Formula  System  Functional  Remark  Result
clean surface of InGaZnO4 in the amorphous phase  Ga atom (in C2H6Ga; bonded to 2 C, and to 2 O of the surface) of reacted GaMe3 (split into C2H6Ga (on O) and CH3 (on Ga)), coverage 0.86 per nm²  r2SCAN ΔSCF on r2SCAN+rVV10 geometries  not checked against measurements; one small patch, and a learned potential made the glass; other products may be lower  Ga 2p3/2 core-level shift with respect to Ga bound to 3 C in gaseous Ga(CH3)3 -0.15 eV; initial-state part of the Ga 2p3/2 shift (relative to Ga bonded to 3 C in gaseous GaMe3) 0.98 eV; final-state (screening) part of the Ga 2p3/2 shift (relative to Ga bonded to 3 C in gaseous GaMe3) -1.13 eV
clean GaN(10-10)  surface Ga atom (bonded to 3 N, and to O of the adsorbate; 0.1 Å below the adsorbate-free surface's top heavy atom) beside reacted MoO2Cl2 (split into ClMoO2 (on Ga and N) and Cl (on Ga)), coverage 1.01 per nm²  PBEsol ΔSCF on r2SCAN+rVV10 geometries  its lab check passed, but had no case like this; other products may be lower  ΔBE(Ga 2p3/2) vs. the substrate peak 0.23 eV